Computed values

crystal  symmetry  system  functional  remark  result
OH-terminated α-cristobalite SiO2(101) with 4.9 single Si-OH groups per nm²  -  band of the bend of OH bonded to Si (the higher in wavenumber of 2 such; one mode per cell) at the reacting site before the step O-SiH2I* + H2O → O-SiH2(OH)* + HI (earlier: SiH2I2 binds at O-H and loses I as HI), cell area 1.6 nm²  DFT (PBEsol)  not checked against measurements; rough, from few k-points  total in-plane IR intensity per cell (both components added) 13 km/mol
P–Ba pair (neutral atoms, isolated)  -  lowest electronic state found, relative to the separated-atom limit  scalar-relativistic r2SCAN  not checked against measurements  interatomic potential at 0.25 Å 8702.7 eV; interatomic potential at 0.3 Å 5787.2 eV; interatomic potential at 0.35 Å 3919.2 eV; interatomic potential at 0.4 Å 2741.8 eV; interatomic potential at 0.45 Å 1989.2 eV; interatomic potential at 0.5 Å 1490.2 eV
Ca/Hf co-substituted wurtzite AlN with cation-site fractions of 16.7% Ca and 16.7% Hf  -  (0001) film, -2% biaxial strain, one Al32Ca8Hf8N48 SQS, single-domain  r2SCAN meta-GGA  not checked against measurements  e33 1.21 C m⁻²; e31 -0.83 C m⁻²; e15 -0.47 C m⁻²; e31,f piezoelectric coefficient of a substrate-clamped film -1.37 C m⁻²
bare a-InGaZnO4 surface  -  C atom (in C4H10Ga; bonded to 2 H, C and Ga; C-C 1.53 Å, C-Ga 1.99 Å) of reacted GaEt3 (split into C4H10Ga (on O) and C2H5 (on Ga)), coverage 0.86 × 10¹⁴ cm⁻²  r2SCAN on r2SCAN+rVV10 geometries  one small patch, and a learned potential made the glass; other products may be lower  net Bader charge of the carbon atom in the ground state -0.41 e; Q_Bader of C (final state, incl. core-hole charge) -1.17 e; adsorbate Bader electron gain in the core-hole state (overstates charge transfer) 0.19
As_2O≡Ga• near Al2O3 on cation-terminated In0.5Ga0.5As(001)  -  0.5 Å into the In0.5Ga0.5As from interface 1, the upper cation-terminated (001) face of In0.5Ga0.5As against Al2O3, total charge 0, reaction: Ga• + H2 → Ga-H + H  HISS  one path at one site in one model; the released atom ends up bonded, not free; not checked against measurements  E_a (forward) 0.94 eV
TiF4 precursor or reactant on a fluorinated monoclinic HfO2(-111) surface with 18.3 fluorine atoms per nm²  -  molecularly adsorbed at 0.76 per nm²  r2SCAN+rVV10  the surface is metastable, as it has a lower form; a bond of the surface opens  E_def,surf 0.72 eV; adsorbate preparation energy 0.77 eV; interaction energy of the strained adsorbate and surface in the distortion/interaction analysis -2.52 eV; nonlocal vdW term of the adsorption energy -0.31 eV; change in vibrational zero-point energy (ZPE) due to adsorption 0.04 eV; ω_max of the adsorbate (harmonic) 813 1/cm
CHF3/H(1 ML, fcc)/Ru(0001)  -  molecularly adsorbed at 0.99 per nm²  r2SCAN+rVV10  -  E_def,surf 0.00 eV; adsorbate preparation energy 0.00 eV; interaction energy of the strained adsorbate and surface in the distortion/interaction analysis -0.23 eV; nonlocal vdW term of the adsorption energy -0.17 eV; change in vibrational zero-point energy (ZPE) due to adsorption 0.01 eV; ω_max of the adsorbate (harmonic) 3085 1/cm
gaseous TiF3(NH3)  -  name: amminetrifluorotitanium  PBE0-D3(BJ)//ωB97X-D3(BJ)  not checked against measurements  IE_v 7.84 eV; IP_ad 7.14 eV; EA_vert 0.22 eV
loss of a C atom from CCHCH(C)O* to the Ir(111) surface, leaving CCHCHO* + C*  -  -  RPBE//rev-vdW-DF2  not checked against measurements  reaction energy relative to isolated adsorbed species, without coadsorbate interactions -0.85 eV
an O vacancy near the interface of orthorhombic Hf0.5Zr0.5O2(100) on amorphous SiO2  -  4.4 Å into the amorphous SiO2 from interface 1, at a site bonded to 2 Si  HSE06 hybrid DFT  one site in one model  net spin moment, q = +2 0.00 μ_B; d_min(Si–Si) across the vacancy, q = +2 5.99 angstrom
α-Al2O3  R-3c  Y on Al's site  DD-RSH-CAM  the carriers may be the host's own; a charge may not be stable  max. stable charge state q 2 e
(100) surface of β-ZrF4  -  ligand transfer F* + BCl3 → Cl* + BFCl2, which hands Cl to a top Zr atom (originally bonded to 6 F; already with 2 Cl in place of as many F), 1.54 nm² surface cell  transition-state theory on RPBE//r2SCAN+rVV10  r2SCAN+rVV10 missed its lab check on barriers  base-10 logarithm of the forward rate per unoccupied site in s⁻¹, from the gas at 1 Torr, 150 °C -16.5; base-10 logarithm of the forward rate per unoccupied site in s⁻¹, from the gas at 1 Torr, 250 °C -13.1; base-10 logarithm of the forward rate per unoccupied site in s⁻¹, from the gas at 1 Torr, 350 °C -10.8
InMe3 adsorbed on bare anatase TiO2(101)  -  molecularly adsorbed at 0.86 per nm²  RPA@PBEsol//r2SCAN+rVV10  not checked against measurements  adsorbate binding energy E_b (more negative = stronger binding) -0.91 eV
W–Ir pair (neutral atoms, isolated)  -  for the lowest-energy unrestricted determinant found  scalar-relativistic r2SCAN  -  net number of unpaired electrons at 0.45 Å 3; net number of unpaired electrons at 0.5 Å 1; net number of unpaired electrons at 0.6 Å 1; net number of unpaired electrons at 0.7 Å 3; net number of unpaired electrons at 0.8 Å 3; net number of unpaired electrons at 0.9 Å 3
H-passivated In0.25Ga0.75N(0001), except at the reaction site  -  reaction NH3(g) + CH3* → NH2* + CH4(g) (exchange with a surface group; the molecule's H atom bonds to the surface group's C atom, and the rest of the molecule stays on the surface) at a surface Ga atom, fractional H surface coverage 0.75, Ga-H at a neighbouring site, slab supercell with 1.11 nm² surface area per side  ωB97M-V//r2SCAN+rVV10  not checked against measurements; one random arrangement of the alloy  energy barrier measured from the adsorbed state 1.66 eV; transition-state energy relative to the separated reactants -0.14 eV; E_a,rev (from adsorbed products) 0.58 eV
bare NiO(100)  -  -  r2SCAN+rVV10  no Hubbard U; a thin slab's edges, which may be those of its other face  energy of the top of the valence band relative to the vacuum level -4.78 eV; E_C relative to E_vac -2.90 eV